DFT results

[r²SCAN+U+rVV10] Fe2CrI8 in Cm: absolute value of the spin moment μS at the Cr site (SOC included) = 3.26 Bohr magnetons
[r²SCAN] rhombohedral Sc2Ga2Te in R-3m, No. 166: formation energy per atom = -0.9 eV/atom